Simulation summary

DFT (PBEsol) predicts that wurtzite-structure AlN containing 8.33 at.% boron and 8.33 at.% yttrium relative to total cations (fully relaxed, single Al40B4Y4N48 SQS) (remark: the same calculation in r2SCAN+rVV10 missed its lab check) has an electromechanical coupling kt² of 9.7 %.
rev-vdW-DF2//r2SCAN+rVV10 gives the etch step *NbO + *F → NbOF(g) (the Nb is an adatom, and takes F from the terrace) on Nb(110) with 3.3×10¹⁴ cm⁻² F adsorbed on the terrace (1.23 nm² surface cell) (remark: not checked against measurements; its electronic state is in doubt) a reaction energy (to the adsorbed products, before desorption) of 0.09 eV and a reaction energy (to the adsorbed product in its lowest form found) of -0.33 eV.
r2SCAN+rVV10//rev-vdW-DF2 gives NH3 on Ir(111) (remark: the same calculation in rev-vdW-DF2 missed its lab check on binding energies) a harmonic free energy of adsorption at 10 Pa (200 °C) of -0.31 eV, a harmonic free energy of adsorption at 10 Pa (300 °C) of -0.09 eV and a harmonic free energy of adsorption at 10 Pa (400 °C) of 0.13 eV.
r2SCAN+rVV10 gives the etch step (*AsF)(*F)GaF2 → the surface without it + GaF3(g) (GaF3 leaving; once the site has reacted with 3 F2) on (110)-oriented GaAs with a clean surface (1.35 nm² surface cell) (remark: not checked against measurements) a reaction energy (to the separated products) of 1.58 eV.